DFT results

| Formula | Space group | System | Theory | Remark | Result | observed |
|---|---|---|---|---|---|---|
| SnIn3AgAu | Pmm2, #25 | - | HSE06 hybrid DFT | - | volume 24.4 Å³/atom | - |
| PdAu6 | P4/mmm, #123 | - | HSE06 hybrid DFT | - | calculated band gap 0.00 eV | - |
| VLuSe4 | I41/a, #88 | - | SevenNet-l3i5 (machine-learned potential) | - | volume 23.7 Å³/atom | - |
| Al3P2As | P3m1 | -0.75% uniaxial strain along [1-100] | r2SCAN meta-GGA | - | volume 21.2 Å³/atom | - |
| AlLi2NaF6 | R-3, #148 | - | DFT (PBEsol) | - | shear modulus (Hill average) 34.77 GPa; Young's modulus (Hill average) 87.45 GPa; elastic constant C11 107.8 GPa; elastic constant C12 35.65 GPa; elastic constant C13 32.50 GPa | - |
| Y4As3Sb | Cmmm, #65 | - | PET-OMat-S (machine-learned potential) | - | formation energy -1.44 eV/atom | - |
| Sn3Ge2Si3 | Cm, #8 | - | r2SCAN+rVV10 | - | volume 25.8 Å³/atom | - |
| ScKS2 | R-3m | - | PET-MAD-S 1.6+D3(BJ) (machine-learned potential) | - | formation energy -2.16 eV/atom | - |
| Sr4Zn2SbAsBi2 | Cm, #8 | - | r2SCAN meta-GGA | without LO-TO splitting | highest zone-center phonon frequency 219 cm-1 | - |
| Sc5C3N | P63mc, #186 | +3% shear deformation between [0001] and [1-100] | r2SCAN meta-GGA | - | calculated smallest direct gap 0.210 eV | - |
| CdScLaLi | F-43m, #216 | - | DFT (PBEsol) | without LO-TO splitting | highest zone-center phonon frequency 281 cm-1 | - |
| perovskite strontium ferrate(IV) | - | - | PBEsol+SOC | - | density of states within about 0.2 eV of the Fermi level 0.227 states/eV per atom; largest spin moment on one atom 2.841 μB; largest orbital moment on one atom, in size 0.024 μB | ordered moment 2.7 μB (cubic perovskite, for Fe, 77 K, stoichiometric, helical order) |
| Au2Pt3 | R-3m, #166 | - | EAM (force field) | - | bulk modulus 185 GPa | - |
| tungsten digermanide | P6222, #180 | using the CrGe2 cell parameters | HSE06 hybrid DFT | doubtful: the gap is so narrow that the bands may be crossed or inverted | calculated band gap 0.14 eV | - |
| AgBaSeF | P4/nmm, #129 | - | DFT (PBEsol) | without LO-TO splitting | highest zone-center phonon frequency 263 cm-1 | - |
| W2SiGe | P2/m, #10 | - | vdW-DF2 | - | calculated band gap 0.00 eV | - |
| AlGa2PSb2 | P3m1, #156 | - | PET-OMat-S (machine-learned potential) | - | formation energy -0.22 eV/atom | - |
| LaHfP2 | R-3m | - | r2SCAN meta-GGA | - | density 7.142 g/cm³; mean distance to the nearest neighbour 2.742 Å; lattice constant a 3.925 Å; lattice constant c 19.84 Å; mean distance from the La site to its 6 nearest neighbours 2.949 Å | - |
| calcite-type gallium borate | - | uniaxial strain ∥ [0001]: -0.8% | PET-MAD-S 1.6 (machine-learned potential) | - | mean lattice thermal conductivity at 300 K 16.83 W/(m K); lattice thermal conductivity across the c axis at 300 K 16.08 W/(m K); lattice thermal conductivity along the c axis at 300 K 18.31 W/(m K); mean lattice thermal conductivity at 300 K with a single isotope of each element 17.16 W/(m K) | - |
| MgZn4S3Te2 | Imm2 | - | DFT (PBEsol) | - | calculated smallest direct gap 1.065 eV | - |
| CoB | Pnma | -1.5% biaxial strain in the (010) plane | DFT (PBEsol) | - | density of states within about 0.2 eV of the Fermi level 0.173 states/eV per atom; energy relative to the unstrained cell 5.696 meV/atom; mean in-plane stress, positive in tension -8.338 GPa | - |
| In4P3Sb | P3m1, #156 | - | GFN1-xTB (tight binding) | without LO-TO splitting | highest zone-center phonon frequency 340 cm-1 | - |
| Ti2HfTe6 | P-31m, #162 | - | r2SCAN+D3(BJ) | - | lowest optical phonon at the zone centre (negative if imaginary) 69.03 cm⁻¹ | - |
| Sr2Li2PSb | P-6m2, #187 | - | DFT (PBEsol) | - | formation energy -0.95 eV/atom | - |